Computed values

rev-vdW-DF2 run on CH3CH2SH on clean W(110), molecular adsorption, coverage 0.88 nm⁻² (remark: at best metastable, as a reacted form is lower in r2SCAN+rVV10) finished: shortest S_ads–W_surf bond distance = 2.44 Å